interstitial C at the interfaces of SiO2 with both polar surfaces of 4H-SiC, 6.1 Å into the 4H-SiC from interface 2, the C face, (000-1), of 4H-SiC against SiO2, bonded to 1 C + 2 Si at charge +2, bonded to 4 Si at charge -2 by hybrid DFT (HSE06) (remark: one site in one model; a lower state of another sort isn't counted; this method missed its lab check) => effective correlation energy U (negative for negative-U behavior), charge state +1 0.71 eV
interstitial O2 in a-InGaZnO4 (cooling rate 3 K/ps), adjacent to a void, where the charge 0 state is a triplet O2 molecule with no metal bound to either O by hybrid DFT (HSE06) (remark: a learned potential made the glass; not checked against measurements, and a related check on crystals missed; one site in one model) => effective correlation energy U 0.31 eV
substitutional N on the O site in amorphous Ga-Zn-O (Ga:Zn = 2:1), at an O position whose bonds measured 1.85 and 2.03 Å to Ga and 2.12 and 2.15 Å to Zn before the defect was created by HISS (remark: a learned potential made the glass; not checked against measurements, and a related check on crystals missed; a single hole may be bound too weakly; one site in one model; includes a lasting rearrangement of the glass) => effective correlation energy U -0.12 eV